Crystal	Space group	System	Theory	Result
Ge2SiC	R-3m	at 0.5 GPa	MS0	DOS within ~0.2 eV of EF 0.158 states/eV per atom
copper metagermanate	No. 161	-	r2SCAN+D3(BJ)	DOS within ~0.2 eV of EF 0.418 states/eV per atom; spin polarisation of the electronic states near the Fermi level -100 %; largest on-site spin moment 0.644 μB
Ni2Co3Fe	No. 65	-	PBEsol	DOS within ~0.2 eV of EF 1.081 states/eV per atom; spin polarisation of the electronic states near the Fermi level -70.18 %; Voigt–Reuss–Hill shear modulus 108.5 GPa; Young's modulus E in the Hill approximation 281.3 GPa; largest on-site spin moment 2.576 μB; νH 0.296
RuCuZn2	Fm-3m	-	PBEsol	DOS within ~0.2 eV of EF 0.304 states/eV per atom; average Fermi velocity 6.176 10⁵ m/s; relative energy E_rel (reference: P4/mmm structure) 85.69 meV per atom
InNi4U	No. 216	+1.5% uniaxial strain along [110]	HSE06	DOS within ~0.2 eV of EF 0.487 states/eV per atom; spin polarisation of the electronic states near the Fermi level -10.73 %; largest on-site spin moment 1.655 μB
Al6Ag2CoRu	No. 156	-3.6% biaxial strain in the (10-10) plane	r2SCAN+rVV10+SOC	DOS within ~0.2 eV of EF 0.338 states/eV per atom; strain energy Es 34.63 meV per atom; mean in-plane stress σ∥ (positive = tensile) -10.13 GPa
AlCuOSe	No. 129	at 1 GPa	HSE06	DOS within ~0.2 eV of EF 0.106 states/eV per atom
CaAgGa6	P4/mmm	at 5 GPa	r2SCAN	DOS within ~0.2 eV of EF 0.244 states/eV per atom
Rh3Al3Si	R-3m	-	PBEsol	DOS within ~0.2 eV of EF 0.525 states/eV per atom; Voigt–Reuss–Hill shear modulus 68.50 GPa; Young's modulus E in the Hill approximation 182.9 GPa; C11 306.3 GPa; C12 146.8 GPa; C13 112.4 GPa
CuCo	No. 164	-	MVS	DOS within ~0.2 eV of EF 0.626 states/eV per atom; spin polarisation of the electronic states near the Fermi level -58.46 %; largest on-site spin moment 1.862 μB
yttrium platinum borocarbide	No. 139	+1% uniaxial strain along [001]	HSE06	DOS within ~0.2 eV of EF 0.291 states/eV per atom; strain energy Es 1.480 meV per atom; axial stress under uniaxial loading (tensile positive) 3.489 GPa
NbIrCuAl5	P3m1	-	HSE06	DOS within ~0.2 eV of EF 0.334 states/eV per atom
cubic VBaO3	-	+1.5% uniaxial strain along [111]	PBEsol	DOS within ~0.2 eV of EF 0.344 states/eV per atom; spin polarisation of the electronic states near the Fermi level 11.97 %; strain energy Es 2.517 meV per atom; axial stress under uniaxial loading (tensile positive) 4.784 GPa
IrZnBr6	No. 148	-	PBEsol	DOS within ~0.2 eV of EF 0.629 states/eV per atom
Ga3Zn4AgY2	No. 115	-	PBEsol+SOC	DOS within ~0.2 eV of EF 0.352 states/eV per atom
CdPd	No. 221	-	HSE06	DOS within ~0.2 eV of EF 0.347 states/eV per atom; C11 109.6 GPa; C12 118.1 GPa; C44 67.61 GPa
Ni3Ir5	No. 119	-1.6% biaxial strain in the (001) plane	HISS+SOC	DOS within ~0.2 eV of EF 0.784 states/eV per atom
Zr2NiAu	Pmc21	-	TASK	DOS within ~0.2 eV of EF 0.836 states/eV per atom
Ga2CoRh4Mg	No. 123	-	v2-sregTM	DOS within ~0.2 eV of EF 0.705 states/eV per atom; spin polarisation of the electronic states near the Fermi level -30.52 %; largest on-site spin moment 1.977 μB
WAsBi	I4/mmm	-	LDA	DOS within ~0.2 eV of EF 0.716 states/eV per atom
Ti3Nb2C4	C2/m	-3.6% biaxial strain in the (010) plane	r2SCAN	DOS within ~0.2 eV of EF 0.321 states/eV per atom; strain energy Es 53.63 meV per atom; mean in-plane stress σ∥ (positive = tensile) -21.43 GPa
InNi2Sm2	No. 65	-	PBEsol	DOS within ~0.2 eV of EF 3.773 states/eV per atom; spin polarisation of the electronic states near the Fermi level 84.19 %; largest on-site spin moment 5.407 μB
RhCu7	P-6m2	at 7.5 GPa	r2SCAN	DOS within ~0.2 eV of EF 0.360 states/eV per atom
NiAuP	No. 129	on the lattice of RhNiP	HSE06	DOS within ~0.2 eV of EF 0.404 states/eV per atom